rVV10 predicts that a neutral Mg vacancy (next to 6 Br) in Mg2FeClBr5 (space group P3m1) (36-atom cell) has a density of states N(E) averaged over approximately E_F ± 0.4 eV of 0.525 states/eV per atom, a spin polarisation of the electronic states near the Fermi level of -44.83 %, a total magnetization of the cell of 15.28 Bohr magnetons and a maximum site-projected spin moment of 3.530 Bohr magnetons.
LDA gives HfZr2N3 (space group I4/mmm, No. 139) a density of states N(E) averaged over approximately E_F ± 0.4 eV of 0.325 states/eV per atom.
LDA predicts that neutral antisite Pd on the Ti sublattice in TiPtPd2Si4 (space group Pm, No. 6) (cell size N_atoms = 32) has a density of states N(E) averaged over approximately E_F ± 0.4 eV of 0.380 states/eV per atom.
rev-vdW-DF2 predicts that SnSi5 (space group P-3m1, No. 164) has a density of states N(E) averaged over approximately E_F ± 0.4 eV of 0.076 states/eV per atom.
LDA gives neutral antisite Ti on the Hf sublattice in ordered Hf0.5Ti0.5C (space group R-3m, No. 166) (cell size N_atoms = 28) a density of states N(E) averaged over approximately E_F ± 0.4 eV of 0.162 states/eV per atom.
LDA gives Cr on the vanadium site in WVS3Se (space group P3m1, No. 156) (on 1 of 4 sublattice sites) a density of states N(E) averaged over approximately E_F ± 0.4 eV of 0.355 states/eV per atom, a total magnetization of the cell of 0.053 Bohr magnetons and a maximum site-projected spin moment of 0.035 Bohr magnetons.
rSCAN gives Pd4Se3S5 (space group R3) a density of states N(E) averaged over approximately E_F ± 0.4 eV of 0.565 states/eV per atom.
PBEsol gives LuRuB4 (space group Pbam, No. 55) a density of states N(E) averaged over approximately E_F ± 0.4 eV of 0.209 states/eV per atom.
PBEsol predicts that Si4Ge3C (space group P-43m, No. 215) has a density of states N(E) averaged over approximately E_F ± 0.4 eV of 0.092 states/eV per atom.
PBE+D3 gives Sb on the Sn site in ordered Au3Sn0.5Ge0.5 (space group Pmm2, No. 25) (on 1 of 4 sublattice sites) a density of states N(E) averaged over approximately E_F ± 0.4 eV of 0.291 states/eV per atom.
revPBE predicts that Ir on the Co site (site 1 of 3) in RuCo5Al6 (space group P4/mmm, No. 123) (on 1 of 10 sublattice sites) has a density of states N(E) averaged over approximately E_F ± 0.4 eV of 0.374 states/eV per atom.
PBEsol gives N substituting for O (site 1 of 4) in WRe2O9 (space group P4/mmm) (11.1% N) (remark: doubtful) a density of states N(E) averaged over approximately E_F ± 0.4 eV of 0.178 states/eV per atom.
PBE gives Ni3In2S2 shandite a density of states N(E) averaged over approximately E_F ± 0.4 eV of 0.489 states/eV per atom.
PBEsol predicts that O substituting for C in Mo3CrCN3 (space group P3m1) (1 in 4) has a density of states N(E) averaged over approximately E_F ± 0.4 eV of 0.483 states/eV per atom.
PBE predicts that Ag on the Ni site in cubic Laves phase YNi2 (on 1 of 16 sublattice sites) has a density of states N(E) averaged over approximately E_F ± 0.4 eV of 0.699 states/eV per atom.
PBEsol predicts that Bi on the Ge site (next to 2 Ge and 6 Pt) in ordered PtGe0.375Si0.625 (space group Pm, No. 6) (on 1 of 6 sublattice sites) has a density of states N(E) averaged over approximately E_F ± 0.4 eV of 0.304 states/eV per atom.
LDA gives Zn on the Rh site (site 1 of 3) in Ru2Rh3Co3 (space group P3m1, No. 156) (with 8.33% zinc) a density of states N(E) averaged over approximately E_F ± 0.4 eV of 1.304 states/eV per atom, a spin polarisation of the electronic states near the Fermi level of -13.22 %, a total magnetization of the cell of 20 Bohr magnetons and a maximum site-projected spin moment of 1.574 Bohr magnetons.
r2SCAN predicts that Ag11CuSn4 (space group Fmm2) has a density of states N(E) averaged over approximately E_F ± 0.4 eV of 0.257 states/eV per atom.
PBE predicts that hexagonal diamond Sn (space group P63/mmc) has a density of states N(E) averaged over approximately E_F ± 0.4 eV of 0.113 states/eV per atom and a max. Γ phonon freq. (computed cell) of 180.1 cm-1.
PBE predicts that Al on the Ni site in FePt2Ni (space group P4/mmm, No. 123) (with 25% aluminum) has a density of states N(E) averaged over approximately E_F ± 0.4 eV of 0.990 states/eV per atom, a spin polarisation of the electronic states near the Fermi level of -32.09 %, a total magnetization of the cell of 15.53 Bohr magnetons and a maximum site-projected spin moment of 2.970 Bohr magnetons.
PBE gives neutral antisite Ge on the Mg sublattice (next to 1 Ge and 2 Si) in ordered Ba2MgInSi1.5Ge0.5 (space group Fmm2, No. 42) (cell size N_atoms = 24) a density of states N(E) averaged over approximately E_F ± 0.4 eV of 0.399 states/eV per atom.
PBEsol gives Si6C5Ge (space group Pmm2) a density of states N(E) averaged over approximately E_F ± 0.4 eV of 0.083 states/eV per atom.
PBE gives Zr substituting for Hf (site 1 of 6) in Hf6CN3 (space group Pm) (16.7% Zr) a density of states N(E) averaged over approximately E_F ± 0.4 eV of 0.453 states/eV per atom.
PBEsol predicts that ordered Ba0.5Ca0.5Al2 (space group Pmmm, No. 47) has a density of states N(E) averaged over approximately E_F ± 0.4 eV of 0.640 states/eV per atom.
PBE gives a neutral Nb vacancy in TaNbCN (space group P3m1) (36-atom cell) a density of states N(E) averaged over approximately E_F ± 0.4 eV of 0.502 states/eV per atom.
PBEsol gives a neutral Cu-on-W antisite in WCu (space group P4/mmm) (under -3% of biaxial strain in the (001) plane, 32-atom cell) a density of states N(E) averaged over approximately E_F ± 0.4 eV of 0.612 states/eV per atom.
LDA predicts that a neutral vacancy on the Co sublattice in CoAl3 (space group P4/mmm, No. 123) (cell size N_atoms = 32) has a density of states N(E) averaged over approximately E_F ± 0.4 eV of 0.498 states/eV per atom.
r²SCAN+rVV10 predicts that K2ZrWO6 (space group P4/mmm, No. 123) (remark: doubtful) has a density of states N(E) averaged over approximately E_F ± 0.4 eV of 0.080 states/eV per atom.
PBE predicts that Pb2Si4C5Ge (space group Cm, No. 8) has a density of states N(E) averaged over approximately E_F ± 0.4 eV of 0.076 states/eV per atom.
optB86b-vdW gives Zn on the Ag site in NaAgSc2Te2Se2 (space group P4/mmm, No. 123) (on 1 of 4 sublattice sites) a density of states N(E) averaged over approximately E_F ± 0.4 eV of 0.278 states/eV per atom.
PBEsol predicts that a neutral vacancy on the Te sublattice (next to 4 Ce and 1 La) in CeLaSb2Te2 (space group P4mm, No. 99) (cell size N_atoms = 24) (remark: doubtful) has a density of states N(E) averaged over approximately E_F ± 0.4 eV of 1.132 states/eV per atom, a spin polarisation of the electronic states near the Fermi level of 66.88 % and a total magnetization of the cell of 3.111 Bohr magnetons.
r2SCAN gives a neutral vacancy on the Zn sublattice in LiZn3 (space group P63/mmc, No. 194) (cell size N_atoms = 24) (remark: doubtful) a density of states N(E) averaged over approximately E_F ± 0.4 eV of 0.241 states/eV per atom.